{"compound": "Fr2GeRnF6", "space_group": "I4/mmm, No. 139", "system": "compare: mixture", "method": "RPBE", "band gap in RPBE [eV]": 5.27}
{"compound": "Cu2MgO4", "space_group": "Fd-3m, No. 227", "system": "compare: mixture", "method": "RPBE", "band gap in RPBE [eV]": 0.00}
{"compound": "TlPb2CmTe4", "space_group": "I4/mmm, No. 139", "system": "compare: mixture", "method": "RPBE", "band gap in RPBE [eV]": 0.55}
{"compound": "TlLuSe2", "space_group": "R-3m", "system": "compare: mixture", "method": "RPBE", "band gap in RPBE [eV]": 1.22}
{"compound": "Co2RhSn", "space_group": "F-43m, No. 216", "system": "compare: mixture", "method": "RPBE", "band gap in RPBE [eV]": 0.00}
{"compound": "half-Heusler YNiBi", "system": "compare: mixture", "method": "RPBE", "band gap in RPBE [eV]": 0.22}
{"compound": "YB4 (yttrium tetraboride)", "space_group": "P4/mbm, No. 127", "system": "compare: elements", "method": "RPBE", "band gap in RPBE [eV]": 0.00, "measured": "band gap 0 eV (tetragonal, a metal, no gap)"}
{"compound": "LuCuSe2", "space_group": "P2_1/c, No. 14", "system": "compare: mixture", "method": "RPBE", "band gap in RPBE [eV]": 0.90}